First-principles data

NiPdPt4 (space group P4/mmm); r²SCAN; minimum nickel–platinum bond distance d_min: 2.60 angstrom; d_NN(Pd–Pd): 2.75 angstrom; d_NN(Pt–Pt): 2.75 angstrom
CaAuBi (space group F-43m); r2SCAN+rVV10; minimum gold–bismuth bond distance d_min: 2.97 angstrom; minimum calcium–gold bond distance d_min: 2.97 angstrom
MnPd3O8 (space group R-3m); r²SCAN; minimum manganese–oxygen bond distance d_min: 1.90 angstrom; minimum palladium–oxygen bond distance d_min: 2.01 angstrom
FeCoIrGa (space group F-43m); r²SCAN; minimum cobalt–gallium bond distance d_min: 2.55 angstrom; minimum iron–cobalt bond distance d_min: 2.55 angstrom; minimum iron–iridium bond distance d_min: 2.55 angstrom